Crystal; Space group; Case; Theory; Result
GeTe₃; #123; -; GGA-PBEsol; volume per atom 29 Å³/atom
ScTiN; #62; neutral Sc-on-Ti antisite defect, 24-site supercell, all Δμ = 0 relative to the elemental phases; r²SCAN; E_f 0.1 eV